Computed values

[HSE06 on r2SCAN geometries] non-crystalline InGaZnO4 formed by cooling at 3 kelvin per picosecond, O atom (neighbours Ga at 1.84 Å (which has 4 O), In at 2.16 Å (4 O), In at 2.19 Å (6 O), In at 2.44 Å (6 O); 2.66 Å from the defect) at an O vacancy (charge +2; the missing O was bonded to 2 In, 1 Ga and 1 Zn; nearest metals Zn at 2.3 Å, Ga at 2.3 Å, In at 2.4 Å, In at 2.4 Å and Zn at 3.7 Å) (remark: such values missed their lab check; a learned potential made the glass): ¹⁷O quadrupole coupling constant (C_Q) = -3.07 MHz, η (EFG) = 0.14
[DFT (r2SCAN)] gallium zinc oxide (amorphous, 1 Ga per 1 Zn), O atom (bonded to 1 Ga and 3 Zn at 1.87 to 2.07 Å), quenched structure 7, no defects (remark: such values missed their lab check; a learned potential made the glass): ¹⁷O quadrupole coupling constant (C_Q) = 3.12 MHz, η (EFG) = 0.48
[DFT (r2SCAN)] indium zinc oxide (amorphous, 1 In per 1 Zn), O atom (bonded to 2 In and 1 Zn at 1.95 to 2.09 Å), quenched structure 7, no defects (remark: such values missed their lab check; a learned potential made the glass): ¹⁷O quadrupole coupling constant (C_Q) = 4.25 MHz, η (EFG) = 0.62
[DFT (r2SCAN)] gallium zinc oxide (amorphous, 1 Ga per 2 Zn), O atom (bonded to 1 Ga and 2 Zn at 1.83 to 1.94 Å), quenched structure 7, no defects (remark: such values missed their lab check; a learned potential made the glass): ¹⁷O quadrupole coupling constant (C_Q) = 5.49 MHz, η (EFG) = 0.37
[DFT (r2SCAN)] non-crystalline In–Ga–Zn oxide with [In]:[Ga]:[Zn] = 1:3:6, O atom (bonded to 2 Ga and 1 Zn at 1.84 to 2.01 Å), quenched structure 8, no defects (remark: such values missed their lab check; a learned potential made the glass): ¹⁷O quadrupole coupling constant (C_Q) = 5.15 MHz, η (EFG) = 0.59
[DFT (r2SCAN)] gallium zinc oxide (amorphous, 1 Ga per 5 Zn), O atom (bonded to 4 Zn; 3.77 Å from the defect) at an O vacancy (charge +2; the missing O was bonded to 4 Zn; nearest metals Zn at 2.0 Å, Zn at 2.2 Å, Zn at 2.6 Å, Zn at 2.9 Å and Zn at 3.3 Å) (remark: such values missed their lab check; a learned potential made the glass; the sign means little, as η is near 1): ¹⁷O quadrupole coupling constant (C_Q) = -1.47 MHz, η (EFG) = 0.99
[LAK on r2SCAN geometries] non-crystalline In–Ga–Zn oxide with [In]:[Ga]:[Zn] = 10:1:1, O atom (bonded to 3 In and 1 Zn; 3.13 Å from the defect) at an O vacancy (charge +2; the missing O was bonded to 4 In; nearest metals In at 2.0 Å, In at 2.2 Å, In at 2.3 Å, In at 2.3 Å and Ga at 3.4 Å) (remark: such values missed their lab check; a learned potential made the glass): ¹⁷O quadrupole coupling constant (C_Q) = -1.45 MHz
[LAK on r2SCAN geometries] non-crystalline Ga2O3, O atom (bonded to 3 Ga; 2.76 Å from the defect) at an O vacancy holding two H (charge 0; as two H on metals; the missing O was bonded to 3 Ga; nearest metals Ga at 1.8 Å, Ga at 1.9 Å, Ga at 2.0 Å, Ga at 2.8 Å and Ga at 3.2 Å) (remark: such values missed their lab check; a learned potential made the glass): ¹⁷O quadrupole coupling constant (C_Q) = 5.39 MHz
[DFT (r2SCAN)] amorphous In-Zn oxide (In:Zn = 1:2), O atom (bonded to 2 In and 2 Zn; 2.46 Å from the defect) at an O vacancy holding two H (charge 0; as two H on metals; the missing O was bonded to 2 In and 2 Zn; nearest metals In at 2.1 Å, Zn at 2.2 Å, Zn at 2.4 Å, In at 2.8 Å and Zn at 3.0 Å) (remark: such values missed their lab check; a learned potential made the glass; includes a lasting rearrangement of the glass; the sign means little, as η is near 1): ¹⁷O quadrupole coupling constant (C_Q) = 1.14 MHz, η (EFG) = 0.96
[DFT (r2SCAN)] indium gallium oxide (amorphous, 1 In per 2 Ga), O atom (bonded to 1 In and 2 Ga at 1.85 to 2.22 Å), quenched structure 8, no defects (remark: such values missed their lab check; a learned potential made the glass): ¹⁷O quadrupole coupling constant (C_Q) = 5.70 MHz, η (EFG) = 0.43
[HSE06 on r2SCAN geometries] amorphous In-Ga-Zn oxide (In:Ga:Zn = 5:1:3), O atom (bonded to 3 In and 1 Zn; to 3 In without the defect; 2.96 Å from the defect) at an O vacancy holding one H (charge -1; as H on metal; the missing O was bonded to 2 In and 2 Zn; nearest metals In at 1.7 Å, In at 2.0 Å, Zn at 2.3 Å, Zn at 2.9 Å and Ga at 3.6 Å) (remark: such values missed their lab check; a learned potential made the glass; it may ionize in a larger cell; metals trap two of the electrons, and in HSE06 such forms are almost never as stable as charge +1): ¹⁷O quadrupole coupling constant (C_Q) = 3.18 MHz
[HSE06 on r2SCAN geometries] non-crystalline In–Ga–Zn oxide with [In]:[Ga]:[Zn] = 3:1:1, O atom (bonded to 1 In and 2 Ga; 3.77 Å from the defect) at interstitial H (charge -1; as a hydroxyl; nearest metals Ga at 2.5 Å, In at 2.6 Å, In at 2.7 Å, Zn at 2.8 Å and In at 2.8 Å) (remark: such values missed their lab check; a learned potential made the glass; it may ionize in a larger cell; metals trap two of the electrons, and in HSE06 such forms are almost never as stable as charge +1): ¹⁷O quadrupole coupling constant (C_Q) = 4.11 MHz
[DFT (r2SCAN)] non-crystalline In–Ga–Zn oxide with [In]:[Ga]:[Zn] = 1:3:2, O atom (bonded to 1 In, 1 Ga and 2 Zn at 1.81 to 2.48 Å), quenched structure 8, no defects (remark: such values missed their lab check; a learned potential made the glass): ¹⁷O quadrupole coupling constant (C_Q) = -2.51 MHz, η (EFG) = 0.60
[DFT (r2SCAN)] non-crystalline In–Ga–Zn oxide with [In]:[Ga]:[Zn] = 1:2:1, O atom (bonded to 1 In, 1 Ga and 1 Zn; 3.15 Å from the defect) at an O vacancy holding two H (charge +2; as one H on metal and a hydroxyl; the missing O was bonded to 2 In, 1 Ga and 1 Zn; nearest metals Zn at 2.0 Å, In at 2.2 Å, In at 2.3 Å, Ga at 2.5 Å and In at 3.4 Å) (remark: such values missed their lab check; a learned potential made the glass): ¹⁷O quadrupole coupling constant (C_Q) = 3.72 MHz, η (EFG) = 0.81
[HSE06 on r2SCAN geometries] indium gallium oxide (amorphous, 1 In per 5 Ga), O atom (bonded to 3 Ga; 2.44 Å from the defect) at an O vacancy with one H 4.1 Å away (charge +1; as H on metal; the missing O was bonded to 3 Ga; the metals nearest to the vacant site are Ga at 2.2 Å, Ga at 2.6 Å, Ga at 2.9 Å, Ga at 3.1 Å and Ga at 3.1 Å) (remark: such values missed their lab check; a learned potential made the glass): ¹⁷O quadrupole coupling constant (C_Q) = 6.61 MHz
[LAK on r2SCAN geometries] gallium zinc oxide (amorphous, 2 Ga per 1 Zn), O atom (bonded to 2 Ga and 1 Zn; 3.66 Å from the defect) at interstitial H (charge +1; as a hydroxyl; nearest metals Zn at 2.3 Å, Ga at 2.4 Å, Zn at 2.5 Å, Ga at 2.7 Å and Ga at 3.2 Å) (remark: such values missed their lab check; a learned potential made the glass; includes a lasting rearrangement of the glass): ¹⁷O quadrupole coupling constant (C_Q) = 4.40 MHz